Li5TlIn (R3m), (11-20) facet, 4.6 Å thick film / WC / work function: 2.84 eV
TiTa2 (P-3m1), (0001) surface, 8.5 Å film / PBEsol / work function: 3.72 eV
PbSi3C3Sn (R3m), 2D form, layer number N = 1 / optB88-vdW (remark: doubtful) / work function: 4.69 eV
anti-CdI2-type Ti2O (P-3m1), (10-10) surface, 10.3 Å film / LDA / work function: 3.37 eV
InSb (P4/nmm), 2D form, 2L / PBE / work function: 4.63 eV; vs measured: InSb (F-43m): work function = 4.77 eV (300 K, photoelectric emission)
Ta2BP (R-3m), (11-20) facet, 6.7 Å thick film / revPBE / work function: 4.22 eV
RuSe2 (Pnnm), (100) facet, 12.3 Å thick film / PBE / work function: 4.74 eV
body-centered cubic W, (111) facet, 10.9 Å thick film / PBEsol / work function: 4.23 eV; vs measured: work function = 4.49 eV (bcc, (111) face, mean of 11 values, field emission)
MnP-type PtSi, (001) facet, 8.9 Å thick film / optB88-vdW / work function: 4.95 eV; vs measured: PtSi (Pnma): work function = 5.4 eV (approximate mid-value of reported values)
IrCoSi2 (P2_1), (001) facet, 4.6 Å thick film / revPBE (remark: doubtful: the k-mesh, or the interpolation on it, may be too coarse) / work function: 4.51 eV
TaVC (P3m1), (11-20) facet, 4.5 Å thick film / PBEsol / work function: 3.78 eV
L21 NbRu2Al, (110) facet, 4.4 Å thick film / PBE / work function: 4.60 eV
Ca3Au (Pnma), (100) facet, 11.7 Å thick film / PBEsol / work function: 2.87 eV
BeGeAs2 (R3m), (11-20) facet, 5.7 Å thick film / PW91 / work function: 5.35 eV
bct In, (001) facet, 13.6 Å thick film / r²SCAN+D3(BJ) (remark: doubtful) / work function: 4.13 eV; vs measured: In (I4/mmm): work function = 4.02 eV
Mn2BiAs (P-6m2), (11-20) facet, 3.8 Å thick film / WC / work function: 4.31 eV